r²SCAN+rVV10//rev-vdW-DF2 gives the reaction Hf(Cp)* → Hf* + (Cp)* on Si-terminated HfSi(210) (axes b < c < a) (remark: this method puts whole depositions too far uphill) a ΔEr (each adsorbed species calculated separately) of 1.83 eV.
rev-vdW-DF2 predicts that the band of the antisymmetric Si-O stretch of O bonded to two Si (one mode per cell) at the reacting site after the step O-H* + SiMe3(NEt2) → O-SiMe2(NEt2)* + CH4 on amorphous SiO2 slab bearing 4.1 OH per square nanometer of surface (simulation cell of 1.5 nm²) (remark: such values missed their lab check in r2SCAN+rVV10; one small patch, and a learned potential made the glass; the product may have lower forms) has a harmonic frequency of 1112 cm^-1.
ωB97M-V//ωB97X-D3(BJ) gives gaseous CrCp(CO)2(NO) (name: dicarbonyl(cyclopentadienyl)(nitrosyl)chromium) (remark: spin-contaminated) an energy of the optimised cation relative to the vertically ionised molecule of -0.39 eV.
ωB97X-D3(BJ) gives the gas-phase oxidative addition Rh(hfac)(CO)2 + SiH2Cl2 → RhH(SiHCl2)(hfac)(CO)2 (hfac: hexafluoroacetylacetonate) a Hirshfeld atomic charge q(Rh) in the product of 0.28 e.
RPBE//rev-vdW-DF2 gives the formation of NH2NH* and H* from N2H4* on the Rh(111) slab with Cp preadsorbed at a surface density of 1.3 nm⁻² (A = 1.57 nm²) (remark: not checked against measurements) a ΔEr (each adsorbed species calculated separately) of -0.29 eV.
binary-encounter-Bethe (BEB) theory on Hartree-Fock orbitals with an ωB97M-V threshold predicts that gaseous Ge(hmds)2 (name: bis(bis(trimethylsilyl)amido)germanium) (remark: not checked against measurements) has a peak position of the electron-impact ionization cross section of 72 eV.
LDA on PBEsol geometries gives Co65W35 (amorphous) (melt-quenched, collinear ferromagnetic initialisation) (remark: not fully relaxed; a learned potential made the glass) a N(EF) of 1.2 states/(eV atom).
r²SCAN on r²SCAN+rVV10 geometries gives the reaction Ga-O + HCl → Ga-Cl + H-O of one molecule with one Ga-O bond in non-crystalline InGaZnO4 (for a representative 1.84 Å bond between the Ga under attack (bound to 4 O) and the leaving-group O (bound to 2 Ga and 1 Zn, at 115° and 122° to the bond)) (remark: the same calculation in r2SCAN+rVV10 missed its lab check on reaction energies; a learned potential made the glass; other bonds change too; the search is unsure in glasses with a metal; the molecule falls apart with no barrier; the attacked bond doesn't fully break; includes a lasting rearrangement of the glass) a reaction energy ΔE referenced to the isolated molecule and the bare glass, negative if favorable of 1.37 eV.
r²SCAN molecular dynamics gives the recoil ejection of HfF from the surface of hydroxylated monoclinic HfO2(001), with 7.6 bridging OH per nm², then modified (OH replaced by F: 0.9 per nm²) (HfF (bridging ligands included) given a 17.99 eV kick normal to and out of the surface, 5 Hf-O and 1 F-Hf bonds to the surface, Hf lying 1.75 Å below the top atom, 1.06 nm² lateral cell, 0 K, one MD run, desorbing fragment = kicked atoms with retained ligands, minus any fragments that broke loose) (remark: may be off, as the trajectory didn't conserve energy well) a Δz of the departing fragment at 136.3 fs of 3.50 angstrom, a Δz of the departing fragment at 174.91 fs of 4.00 angstrom, a Δz of the departing fragment at 212.19 fs of 4.51 angstrom, a Δz of the departing fragment at 255.49 fs of 5.00 angstrom, a Δz of the departing fragment at 302.3 fs of 5.50 angstrom and a Δz of the departing fragment at 355.9 fs of 6.01 angstrom.
r²SCAN+rVV10 on rev-vdW-DF2 geometries predicts that an ordered monolayer of the alkyne C8H6 (R-C≡CH → RCC* + ½ H2, R = phenyl) on bare Ag(111) (3.47 molecules per nm², 1 per cell) (remark: not checked against measurements) has a ΔE_rxn per molecule (vs uncoated surface + gas, negative if favourable) of -0.50 eV and a bare-substrate work function of 4.51 eV.
rev-vdW-DF2 predicts that the reaction H2* → 2 H* on Ru(10-15) precovered with 1.8 chd per nm² (1.69 nm² cell, chd: 1,3-cyclohexadiene) (remark: this method missed its lab check on clean surfaces' barriers; an adsorbed state may be short-lived; it may split as it lands) has a forward activation barrier from the adsorbed reactant of 0.01 eV.
r²SCAN+rVV10 gives a cluster of 6 antimony atoms on a bare (10-10)-oriented wurtzite ZnO substrate (most stable cluster geometry obtained, surface reaction not included) (remark: this method missed its lab check; a larger cell may hold a lower, longer shape; the flat form isn't level) an island binding energy per atom with respect to well-separated adatoms (> 0 if bound) of 1.00 eV, an E_detach (one atom to an isolated adatom) of 1.49 eV, a per-atom atomisation energy of the adsorbed cluster into gas-phase atoms, leaving the clean slab of 2.81 eV, a binding energy relative to separate adsorbed clusters of 4 and 2 atoms (positive if bound) of 0.59 eV and a binding energy relative to separate adsorbed clusters of 3 and 3 atoms (positive if bound) of 1.07 eV.
DFT-HSE06 gives Au on Si's site near the interface of pseudomorphic Si0.75Ge0.25 on Si(001) (2.1-Å depth into Si0.75Ge0.25 relative to interface 1, bonded to 4 Si atoms) (remark: one site in one model; shallow levels aren't counted) an equilibrium trap charge state with the Fermi level at Ev of Si0.75Ge0.25 of 1 e and a q(EF = E_CBM), Si0.75Ge0.25 of -1 e.
PBEsol on r²SCAN geometries predicts that Fe_Al in Al1 Sc1 (Pm-3m, #221) (rich limits from the elemental reference phases or the onset of spontaneous vacancy formation, neglecting secondary compound phases) (remark: not checked against measurements) has a dissolution energy of Fe from bulk Fe (Sc-rich) of -0.40 eV and a dissolution energy of Fe from bulk Fe (Al-rich) of 0.54 eV.
PBEsol ΔSCF on r²SCAN+rVV10 geometries gives a surface Zr atom (bonded to 6 O, and to O of the adsorbate; 1.5 Å below the adsorbate-free surface's top heavy atom) beside intact adsorbed BuPO3H2 on hydroxylated monoclinic ZrO2(-111) surface (4.5 bridging OH/nm²) (areal coverage of 0.75 per square nanometer) (remark: its lab check passed, but had no case like this; its calibration, in a metal, may not carry over; at best metastable, as a reacted form is lower; less sure for a transition metal in a compound) an EB(Zr 3d5/2) (adsorbate-free surface E_vac = 0, calibrated to one experimental line) of 185.68 eV.
ωB97M-V//ωB97X-D3(BJ) gives gaseous YCl(NHtBu) (name: (tert-butylamido)chloroyttrium) (remark: not checked against measurements) an adiabatic ionization energy (AIE) including structural rearrangement of the cation of 5.48 eV.
DFT-HSE06 gives an O vacancy near the interface of amorphous Al2O3 on amorphous SiO2 (1.2 Å into the amorphous Al2O3 from interface 1) (remark: one site in one model; a metastable level; includes a wider rearrangement of the stack; an unsure charge correction; a lower structure may be missing; this method missed its lab check) a defect level (+2/+1) above EV of a-Al2O3 of 4.40 eV.
r²SCAN-D4/SMD//B3LYP-D4 gives the oxidation of Si(OH)3-Si(SiH3)2GeH3 (a cluster analogue of SiGe) at its Si-Si linkage by H2O2 in aqueous media (3 additional explicit water molecules, 1 M etchant, stepwise oxidation, alternative to the lowest pathway found) (remark: this method missed its lab check) a Gibbs free energy of activation ΔG‡ at 25 °C for the greatest climb from the reactants or any previously reached minimum of 57.6 kJ/mol.
r²SCAN+rVV10//rev-vdW-DF2 predicts that Al(CH3)2Cl adsorbed on Al/Ni-terminated NiAl(110) precovered with 22.4 Ni per nm² (0.94 nm² cell) (remark: the same calculation in rev-vdW-DF2 missed its lab check on clean surfaces; the surface itself rearranges; may include the slab's own magnetism; the program warned about an electronic state; the layer rearranges into a higher form than its reference, and a lower one may exist) has an adsorbate binding energy (negative = attractive) of -2.69 eV and an E_ads − E_ads(clean surface), positive if weaker of -1.41 eV.
DFT-r2SCAN predicts that an O atom (bonded to 1 In and 2 Ga; 3.19 Å from the defect) at an O vacancy holding two H (charge 0; as two H on metals; the missing O was bonded to 3 Ga; nearest metals Ga at 1.9 Å, Ga at 2.3 Å, Ga at 2.7 Å, Ga at 3.0 Å and Ga at 3.3 Å) in amorphous In-Ga oxide (In:Ga = 1:2) (remark: such values missed their lab check; a learned potential made the glass; includes a lasting rearrangement of the glass) has a ¹⁷O QCC (C_Q) of 5.90 MHz and a η (EFG) of 0.25.
r²SCAN on r²SCAN+rVV10 geometries gives an F atom (bonded to 3 La of the surface; F-surface La 2.51 to 2.62 Å; one of 2 alike) of reacted hexafluorobutadiene (split into 3 × F (on La) and C4F3 (on La and O)) on bare hexagonal La2O3(0001) (coverage 0.83 per nm²) (remark: other products may be lower; a little less sure, as it converged slowly) a final-state partial charge on F from Bader analysis, including the charge of the core hole of -0.04 e and a screening electrons gained by the adsorbate with the core hole (Bader count, which overstates charge transfer) of 0.14.
rev-vdW-DF2//r²SCAN+rVV10 gives the etch step (*GeH)(*Si)2Si(OH) + HCl(g) → (*GeH)(*Si)SiCl(OH) + *SiH (HCl breaking the Si-Si back bond) on Si0.5Ge0.5(100), OH-terminated Si and H-terminated Ge in each dimer, on alternate sides of the row (site Si initially bonded to O (1.66 Å), Si (2.35 Å), Si (2.37 Å) and Ge (2.47 Å), 1.22 nm² cell) (remark: r2SCAN+rVV10 missed its lab check on barriers; a lower path may exist; one random arrangement of the alloy) an Ea from the adsorbed state of 1.44 eV, an ETS − E_separated reactants of 0.98 eV and a reverse activation energy of 1.58 eV.
DFT-HSE06 predicts that Co_Ti in anatase (TiO2) (charge 0, spin 1/2, about C2v symmetry, nucleus: O with 1 Co at 1.77 Å and 2 Ti at 2.00 Å, 1.77 Å from the atom with the most spin) (remark: a lower, rearranged state exists) has a p-projected spin magnetization within the atom's PAW sphere of 0.108 electrons.
DFT-r2SCAN gives a Zn atom (bonded to 4 O; 3.88 Å from the defect) at an O vacancy holding one H (charge +1; as H on metal; the missing O was bonded to 1 In and 2 Ga; nearest metals Ga at 2.1 Å, In at 2.5 Å, Ga at 2.6 Å, Ga at 3.2 Å and Ga at 3.4 Å) in amorphous indium gallium zinc oxide with an atomic ratio of In:Ga:Zn = 1:4:1 (remark: not checked against measurements; a learned potential made the glass; without the cell's charged background, about 0.2 eV higher per unit of positive charge; with the core hole its sign may differ) a ΔEB(Zn 1s, initial state) with respect to the pristine-film Zn average of 0.34 eV and an initial-state Zn 1s core-level binding energy shift relative to the same atom in the defect-free structure of 0.17 eV.
DFT-r2SCAN gives La_i in amorphous Si4O5N2 (q = +3, average of the lowest-energy sites of the cells) (remark: a learned potential made the glass) a net atomic charge of La from Bader analysis of 2.26 e and a total magnetisation of 0.0 μ_B.
DFT-HSE06 predicts that an O vacancy near the interface of amorphous SiO2 on β-Ga2O3(-201) (4.2 Å into the amorphous SiO2 from interface 2, at a site bonded to 2 Si) (remark: one site in one model; this method missed its lab check; includes rebonding) has a vertical level above valence band of β-Ga2O3 (charge +1 to +2) of 1.00 eV, a relaxation energy after the vertical transition from charge +1 to +2 of 2.15 eV and a mass-weighted displacement ΔQ between charge states +2 and +1 of 10.5 amu^½ Å.
ωB97M-V//ωB97X-D3(BJ) gives gaseous Ti(NCO)(NMe2)3 (name: tris(dimethylamido)(isocyanato)titanium) a Ti 3d contribution to the orbital occupied by the extra electron at the optimized anion geometry of 90 %, a C 2p contribution to the orbital occupied by the extra electron at the optimized anion geometry of 4 % and an RMS radius of the excess-electron orbital in the relaxed anion of 1.3 angstrom.
DFT-HSE06 predicts that Al_ad on free-standing puckered single-layer SnSe (remark: such sites, shapes and spins missed their lab check) has an out-of-plane height of Al above the monolayer's outer atomic plane in the +1 charge state of 1.56 angstrom, a Bader charge of the Al atom in charge state +1 of 0.79 e, a total spin magnetisation (q = 0) of 1 μ_B, a d(Al–Se) to the nearest neighbour at q = 0 of 2.51 angstrom, an out-of-plane height of Al above the monolayer's outer atomic plane in the 0 charge state of 1.66 angstrom and a Bader charge of the Al atom in charge state 0 of 0.64 e.
ωB97M-V//ωB97X-D3(BJ) gives the gas-phase ligand exchange Ir(acac)3 + BH3 → IrH(acac)2 + BH2OC(CH3)(CHC(CH3)(O)) (acac: acetylacetonate) (remark: not checked against measurements) a TS enthalpy at 298 K relative to separated reactants (singlet pathway, step 2 of 2) of -39.6 kJ/mol.
LDA on rescaled PBEsol geometries gives the step edge parallel to [1-10] between (110) terraces of Ir (Fm-3m, #225) (not reconstructed, height of one monolayer) (remark: not checked against measurements; not converged with the slab's thickness or the k-mesh; the unreconstructed terrace may be unstable against steps; not resolved from the numerical error) a step-step interaction coefficient A (energy per unit length A/w², terrace width w) of 341 meV Å.
RPBE//rev-vdW-DF2 gives the reaction 5 Ti(N(CH3)2)4(g) + 2 Si2Cl6(g) → Ti5Si4(s) + 20 CH3NCH2(g) + 4 H2(g) + 12 HCl(g) (remark: this method missed its lab check, putting depositions too far uphill) an electronic energy of reaction of 28.83 eV, a free energy change of the reaction at 200 °C, 1 bar of each gas of 5.68 eV, a free energy change of the reaction at 300 °C, 1 bar of each gas of 1.57 eV and a free energy change of the reaction at 400 °C, 1 bar of each gas of -2.56 eV.
DFT (LDA) predicts that strontium and tin co-doped zinc blende AlN, 25 at.% Sr and 25 at.% Sn on the cation sublattice (fully relaxed, single Al24Sr12Sn12N48 SQS) (remark: not checked against measurements) has an energy relative to the wurtzite-type (B4) structure of 86.4 meV per formula unit.